triclinic Ag₃InGeO₅ in P-1, #2 by DFT-r2SCAN => formation energy per atom -1.08 eV atom⁻¹
Mg7Mn5V4O16 in P-4m2 by DFT-r2SCAN => rigidity modulus 96 GPa, elastic modulus 242 GPa
trigonal Ni₃Mo₈N₁₂ in P-31m, #162 by DFT-r2SCAN => mass per unit volume 8.11 g/cc, energy above the convex hull of competing phases 1 meV atom⁻¹, E_coh 5.52 eV atom⁻¹, density of states at the Fermi energy 0.15 per eV per atom
tetragonal MgGeAs₂ in P4₁2₁2, #92 by r2SCAN+rVV10 => magnetic moment 0.00 μB/atom
TiVN2 in R-3m by DFT-r2SCAN => B0 271 GPa
trigonal RhVTe₂ in P-3m1, #164 by r2SCAN+rVV10 => mass per unit volume 8.16 g/cc, energy above the convex hull of competing phases 158 meV atom⁻¹, E_coh 4.29 eV atom⁻¹, density of states at the Fermi energy 0.71 per eV per atom
monoclinic wolframite-type CuWO₄ in P2/c, #13 by r2SCAN+U => rigidity modulus 59 GPa, elastic modulus 156 GPa
GeTaN3 in Pmn21 by DFT-r2SCAN => average volume per atom 12.3 Å³ per atom